Computed values

With r2SCAN, we obtain for Sc₂NaS₃(0001) (P6₃/mmc) a vacuum work function of 1.57 eV.